When tetragonal yttrium tin selenide (Y₂SnSe) (I4₁/amd) is calculated with Boltzmann equation in r²SCAN+rVV10, the ratio of coherence conductivity κc to total lattice thermal conductivity κL at room temperature (BTE with the r2SCAN functional) is 2.30 % and the mean phonon Γ/ω at room temperature (r2SCAN BTE) is 0.63 %.
We ran Boltzmann equation in r²SCAN+rVV10 on rhombohedral lutetium bismuth telluride (LuBiTe₃) (R3m) and found that its ratio of coherence conductivity κc to total lattice thermal conductivity κL at room temperature (BTE with the r2SCAN functional) is 2.19 %, its κph anisotropy ratio (max/min, 300 K, r2SCAN-BTE) is 3.19, its lowest directional κL at room temperature (r2SCAN, phonon BTE) is 0.90 W m-1 K-1, its mean phonon Γ/ω at room temperature (r2SCAN BTE) is 1.48 % and its mean κ_lat at room temperature obtained by solving the phonon Boltzmann equation with r2SCAN force constants is 2.21 W m-1 K-1.
When monoclinic HfW₂O₈ (hafnium tungstate) (C2/m) is calculated with Boltzmann equation in r²SCAN+rVV10, the ratio of coherence conductivity κc to total lattice thermal conductivity κL at room temperature (BTE with the r2SCAN functional) is 9.12 %, the κph anisotropy ratio (max/min, 300 K, r2SCAN-BTE) is 2.39, the lowest directional κL at room temperature (r2SCAN, phonon BTE) is 1.99 W m-1 K-1, the mean phonon Γ/ω at room temperature (r2SCAN BTE) is 3.37 % and the average lattice thermal conductivity at room temperature (r2SCAN+rVV10) is 3.76 W m-1 K-1.
We ran Boltzmann equation in r²SCAN+rVV10 on monoclinic SnSi₂S₆ (C2/c) and found that its ratio of coherence conductivity κc to total lattice thermal conductivity κL at room temperature (BTE with the r2SCAN functional) is 5.00 %, its κph anisotropy ratio (max/min, 300 K, r2SCAN-BTE) is 1.18, its lowest directional κL at room temperature (r2SCAN, phonon BTE) is 2.65 W m-1 K-1, its mean phonon Γ/ω at room temperature (r2SCAN BTE) is 1.30 % and its mean κ_lat at room temperature obtained by solving the phonon Boltzmann equation with r2SCAN force constants is 2.83 W m-1 K-1.
When orthorhombic MgSiAsP (I2₁2₁2₁) is calculated with Boltzmann equation in r²SCAN, the ratio of coherence conductivity κc to total lattice thermal conductivity κL at room temperature (BTE with the r2SCAN functional) is 0.63 %, the κph anisotropy ratio (max/min, 300 K, r2SCAN-BTE) is 1.16, the lowest directional κL at room temperature (r2SCAN, phonon BTE) is 16.44 W m-1 K-1, the mean fractional phonon linewidth ⟨Γ/ω⟩ at room temperature from r²SCAN is 0.6 % and the mean κ_lat at room temperature obtained by solving the phonon Boltzmann equation with r2SCAN force constants is 17.65 W m-1 K-1.
We ran Boltzmann equation in r²SCAN+rVV10 on rhombohedral InSbTe₃ (R3m) and found that its ratio of coherence conductivity κc to total lattice thermal conductivity κL at room temperature (BTE with the r2SCAN functional) is 18.70 %, its mean phonon Γ/ω at room temperature (r2SCAN BTE) is 5.66 % and its mean κ_lat at room temperature obtained by solving the phonon Boltzmann equation with r2SCAN force constants is 0.75 W m-1 K-1.
When monoclinic silver cadmium gallium sulfide (AgCdGaS₃) (Cm) is calculated with Boltzmann equation in r²SCAN, the ratio of coherence conductivity κc to total lattice thermal conductivity κL at room temperature (BTE with the r2SCAN functional) is 6.00 %, the κph anisotropy ratio (max/min, 300 K, r2SCAN-BTE) is 1.59, the lowest directional κL at room temperature (r2SCAN, phonon BTE) is 1.23 W m-1 K-1, the mean phonon Γ/ω at room temperature (r2SCAN BTE) is 3.00 % and the Tr(κL)/3 (r2SCAN, T = 300 K) is 1.53 W m-1 K-1.
When LuGeO3Cl (C2/m) is calculated with Boltzmann equation in r²SCAN, the ratio of coherence conductivity κc to total lattice thermal conductivity κL at room temperature (BTE with the r2SCAN functional) is 5.02 %, the κph anisotropy ratio (max/min, 300 K, r2SCAN-BTE) is 2.76, the lowest directional κL at room temperature (r2SCAN, phonon BTE) is 2.28 W m-1 K-1, the mean phonon Γ/ω at room temperature (r2SCAN BTE) is 1.95 % and the Tr(κL)/3 (r2SCAN, T = 300 K) is 4.6 W m-1 K-1.